KTaO3 (Pm-3m, no. 221)
functional: PBE
remark: doubtful
hole mass (harmonic mean over directions): 1.450 m_e

TaVC2 (P-6m2, no. 187)
functional: r²SCAN
bulk modulus: 295 GPa

InGaNSb (R3m, no. 160)
functional: PBEsol
density of states within about 0.2 eV of the Fermi level: 0.212 states/eV per atom
Drude plasma energy (mean over directions): 3.016 eV
Drude plasma energy (in the basal plane): 3.380 eV
resistivity times mean free path, ρλ (mean over directions): 34.01 10⁻¹⁶ Ω m²
resistivity times mean free path, ρλ (in the basal plane): 28.73 10⁻¹⁶ Ω m²

MgO (Fm-3m)
functional: r2SCAN+D4
hole mass (harmonic mean over directions): 0.896 m_e